crystal & space group & method & modulus of elasticity in shear [GPa] & elastic modulus [GPa] & Poisson's coefficient ν & crystal density [g/cc] & bulk modulus of elasticity [GPa] & universal anisotropy index A^U & expt. \\
\hline
Sc3Ir4Ga & Pmmm, no. 47 & r²SCAN & 84.4 & 221 & 0.31 & 12.8 & 193 & 0.30 & - \\
Ni3Ti2Te3O16 & Cm, no. 8 & r2SCAN+U & 53.5 & 135 & 0.27 & 5.22 & 86.0 & 0.92 & - \\
Ni3Ir8 & C2/m, no. 12 & r²SCAN & 171 & 436 & 0.28 & 19.4 & 325 & 0.37 & - \\
shandite-type Ni3In2S2 & - & r²SCAN & 40.6 & 105 & 0.30 & 6.94 & 86.6 & 0.45 & - \\
PtCrSnO6 & P42nm & r²SCAN & 97.4 & 257 & 0.32 & 7.88 & 234 & 2.2 & - \\
CdI2-type titanium dichloride & - & r2SCAN+U+rVV10 & 12.1 & 30.5 & 0.27 & 2.86 & 19.9 & 2.1 & density = 3.13 g/cm³ (298 K) \\
Nb4C2BiS & P-6m2 & r²SCAN & 64.8 & 172 & 0.33 & 8.65 & 165 & 0.05 & - \\
MnRh3In2 & P-3m1 & r²SCAN & 79.2 & 206 & 0.30 & 10.5 & 173 & 0.34 & - \\